Q: What does hybrid DFT (HSE06) give for CaBe2PAs [I4mm] (at the lattice parameters of SrBe2PAs)?
A: The calculated band-gap energy is 1.37 eV.

Q: What does PET-OMat-S (machine-learned potential) give for CdHfN2 (cadmium hafnium nitride) [R-3m] (ε_biax = -1.6% in the (0001) plane)?
A: The ΔE vs. the undeformed cell is 9.165 meV/atom and the direction-averaged in-plane stress σip (positive for tension) is -7.326 GPa.

Task: estimate the DFT (PBEsol) result for the Ni-Ag compound NiAg3 [I4/mmm].
Answer: mean density of states in a window of roughly ±0.2 eV centred on EF 0.503 states/eV per atom, average Fermi velocity 5.588 10⁵ m/s, Drude ħω_p (rms average over x, y and z) 5.648 eV, ωp (basal plane) 5.550 eV, bare c-axis plasma frequency ωp,c 5.841 eV and (ρλ)_avg over directions 10.11 10⁻¹⁶ Ω m²

Task: estimate the DFT (r2SCAN) result for MoN2 (molybdenum nitride) [P63/mmc] (under uniaxial strain of +1.6% in the [1-100] direction).
Answer: mean ε_trans -0.341 %

Q: What does GAM give for MgZnSi (magnesium zinc silicide) [F-43m]?
A: The mean density of states in a window of roughly ±0.2 eV centred on EF is 0.184 states/eV per atom, the average Fermi velocity is 7.706 10⁵ m/s, the Hill shear modulus is 30.09 GPa, the Hill-averaged Young's modulus is 78.40 GPa, the elastic stiffness coefficient c11 is 90.12 GPa and the elastic stiffness coefficient c12 is 54.40 GPa.

Task: estimate the PET-OMat-S (machine-learned potential) result for ordered Ta0.5Nb0.5P [Pmm2].
Answer: enthalpy of formation -0.95 eV/atom

Task: estimate the BLYP result for IrGe (iridium germanide) [P4/nmm].
Answer: wavenumber of the lowest-lying optical phonon at the Brillouin zone centre (negative if imaginary) 47.41 cm-1

Task: estimate the DFT (PBEsol) result for RbAlSe2 (rubidium aluminum selenide) [R-3m].
Answer: wavenumber of the lowest-lying optical phonon at the Brillouin zone centre (negative if imaginary) 71.38 cm-1, one-third of the trace of the high-frequency dielectric tensor 6.201, κl,avg (300 K) 2.603 W/mK, phonon thermal conductivity perpendicular to the c-axis at 300 K 2.917 W/mK, κph ∥ c at 300 K 1.974 W/mK and mean κ_lat of the monoisotopic crystal at T = 300 K 2.629 W/mK

Q: What does DFT (PBEsol) give for LaHfC (lanthanum hafnium carbide) [Pmmn] (remark: without LO-TO splitting)?
A: The highest phonon wavenumber at q = 0 (without LO–TO splitting) is 547 cm-1.

Task: estimate the hybrid DFT (HSE06) result for the Hf-Ti-In compound Hf3TiIn [Imm2].
Answer: atomic volume 21.3 Å³ per atom

Task: estimate the DFT (r2SCAN) result for SrPtSO6 [P312].
Answer: mass per unit volume 6.103 g/cm3, mean NN distance 1.807 angstrom, a 4.930 angstrom, c lattice constant 5.309 angstrom and mean distance d_avg of the 6 nearest atoms from the S site 1.681 angstrom

Task: estimate the DFT (r2SCAN) result for Ga2SiSe [I-42d] (ε_biax = +1% in the (100) plane).
Answer: c lattice constant 11.60 angstrom, mass per unit volume 4.376 g/cm3, mean NN distance 2.435 angstrom, shortest Si–neighbor distance in the first coordination shell 2.391 angstrom, maximum distance from Si to its first-shell neighbors 2.393 angstrom and lattice strain Δd/d0 of the (100) planes -0.963 %